epsilon-ZrH<sub>2</sub> (I4/mmm), pressurized to 4 GPa by PW91 => density of states within about 0.2 eV of the Fermi energy 0.202 states/eV per atom
Cu2SnO4 (I-42m) by HSE06 => computed electronic band gap 0.00 eV
MgPbZn<sub>3</sub>S<sub>5</sub> (magnesium lead zinc sulfide) (R3m), fixed MgCdZn<sub>3</sub>S<sub>5</sub> cell by rSCAN => hole effective mass (harmonic mean over directions) 1.125 m_e
LuYO3 (P3m1) by MACE-MPA-0 (machine-learned potential) => single-crystal elastic constant C44 83.50 GPa, ν<sub>VRH</sub> 0.357, longitudinal wave speed c<sub>L</sub> in a polycrystal 5.316 km s⁻¹, polycrystalline shear wave velocity 2.506 km s⁻¹, elastic-constant Debye temperature T<sub>D</sub> 354.6 K
Pb<sub>2</sub>SnTiS<sub>6</sub> (lead tin titanium sulfide) (Pmm2) by rVV10 => formation energy from the elements -0.73 eV atom⁻¹
AuIn intermetallic (R-3m) by PBE+D3(BJ) => formation energy from the elements -0.11 eV atom⁻¹ [measured: AuIn (phase not stated): formation enthalpy = -10.8 kcal/mol (298.15 K)]
YCI, two-dimensional crystal by revPBE => density of states within about 0.2 eV of the Fermi energy 0.291 states/eV per atom
WMo (Cmme), +0.75% biaxial strain in the (001) plane by PBE => density of states within about 0.2 eV of the Fermi energy 0.550 states/eV per atom, Fermi velocity averaged over the Fermi surface 7.395 10⁵ m/s, strain-induced change in total energy 2.700 meV/atom, average in-plane stress (tensile positive) 3.421 GPa